Computed values

transition-state theory on r2SCAN+rVV10 predicts that the reaction H* + H* → H2(g) (recombinative desorption) with one atom from each of two neighbouring top atoms that aren't dimerised (GeH-H and GeH-H) on H-covered Si(001)-2×1 (2.36 nm² cell) (remark: this method missed its lab check on barriers; a lower path may exist) has a common logarithm of the reaction rate constant over the barrier (s⁻¹) at T = 400 °C of -0.4, a common logarithm of the reaction rate constant over the barrier (s⁻¹) at T = 600 °C of 3.3, a common logarithm of the reaction rate constant over the barrier (s⁻¹) at T = 800 °C of 5.6 and a common logarithm of the reaction rate constant over the barrier (s⁻¹) at T = 1000 °C of 7.2. transition-state theory on ωB97M-V//r2SCAN+rVV10 predicts that the reaction O-H* + O-Zr(NMe2)3* → (O)2Zr(NMe2)2* + HNMe2 (later ligand exchange; following O-H* + Zr(NMe2)4 → O-Zr(NMe2)3* + HNMe2; the grafted Zr is bonded to one O of the surface) on a-SiO2 with 4.1 OH/nm² (1.45 nm² surface cell) (remark: r2SCAN+rVV10 missed its lab check on barriers; may be largely strain; one patch of a glass that a learned potential made) has a common logarithm of the reaction rate constant over the barrier (s⁻¹) at T = 100 °C of 11.0, a common logarithm of the reaction rate constant over the barrier (s⁻¹) at T = 200 °C of 11.3, a common logarithm of the reaction rate constant over the barrier (s⁻¹) at T = 300 °C of 11.5 and a common logarithm of the reaction rate constant over the barrier (s⁻¹) at T = 400 °C of 11.7.